Q: What does transition-state theory on optB88-vdW//r²SCAN+rVV10 (no better than guessing on published processes) give for the initial uptake of (2,4-dimethylpentadienyl)(ethylcyclopentadienyl)ruthenium after the inhibitor 3-hexyne (100 Pa; a full layer wherever it stays) on bare TiN(100) versus amorphous Si3N4 with 4.3 NH2 and 4.3 NH per nm² (precursor at 10 Pa) (remark: r2SCAN+rVV10 missed its lab check on sticking probabilities; first steps on ideal surfaces, not a film's selectivity; one patch of a glass that a learned potential made; the slab has a lower form; this approach missed its lab check on selectivity; uptake on Si3N4 may be too low; uptake on TiN(100) is rough)?
A: The base-10 logarithm of the TiN(100)-to-Si3N4 uptake rate ratio at 250 °C is -33.2 and the base-10 logarithm of the TiN(100)-to-Si3N4 uptake rate ratio at 350 °C is -28.8.